| Crystal | Space group | Functional | Result |
|---|---|---|---|
| NiMn2(PO4)3 | C2 | r²SCAN+U shifted to the HSE06 gap | refractive index at 589 nm for light polarized almost perpendicular to the bc plane 2.02; b-axis refractive index at 589 nm 2.41; refractive index at 589 nm at 3° to the c axis 2.41 |
| Np(PO4)Cl | C2/m | r²SCAN+U | principal EFG component V_zz at the P site 2.15 ×10²¹ V/m²; phosphorus electric field gradient (EFG) asymmetry parameter 0.77; principal EFG component V_zz at the Cl site 5.77 ×10²¹ V/m²; chlorine electric field gradient (EFG) asymmetry parameter 0.76; magnitude of the Cl quadrupole coupling constant 11.4 MHz; maximum chlorine nuclear quadrupole resonance (NQR) frequency 6.22 MHz |
| CaHfAu2 | P4/mmm | r2SCAN meta-GGA | imaginary part of the interband dielectric function at 3 eV 7.8; imaginary part of the interband dielectric function at 5 eV 7.7 |
| NaTl2WF6 | C2/m | r²SCAN+U | opposite-spin valence band edge below the VBM 2.57 eV; conduction band edge splitting ΔE_c between spin channels 0.15 eV |
| HgPoI | C2/m | HSE06 hybrid DFT | calculated band gap E_g 0.75 eV |
| La5Au2Ge2 | Cmce | r2SCAN meta-GGA | Drude plasma frequency 2.05 eV; root-mean-square Fermi velocity 2.42 ×10⁵ m/s; bulk resistivity × electron mean free path 30.7 ×10⁻¹⁶ Ω m²; minimum plasma frequency 1.74 eV; maximum plasma energy ħω_p 2.25 eV; product of bulk resistivity and mean free path (ρ_0λ) along the optimal axis 26.9 ×10⁻¹⁶ Ω m² |
| AmSiF7 | P2_1 | r²SCAN shifted to the HSE06 gap | index of refraction at 30° to the a-axis for a wavelength of 589 nm 1.47; b-axis refractive index at 589 nm 1.48; refractive index at 589 nm at 41° to the c axis 1.49 |
| Ca2FeGaO5 | Pnma | r2SCAN meta-GGA | mean local plus induced spin moment per Fe atom 4.75 μB |